Crystal & Symmetry & System & Theory & Result \\
\hline
tetragonal KRbNaHoF$_6$ & P4$_2$/mmc & - & GGA-PBEsol & largest local spin magnetic moment μ$_{spin}$ 3.842 μB; ΔE relative to the F$\bar{4}$3m configuration 54.51 meV atom⁻¹ \\
β-lead(IV) oxide & - & +1% biaxial strain parallel to (001) & CHGNet 0.3.0 (machine-learned potential) & strain-induced change in total energy 1.345 meV atom⁻¹; mean in-plane stress σ$_∥$ (positive = tensile) 1.221 GPa \\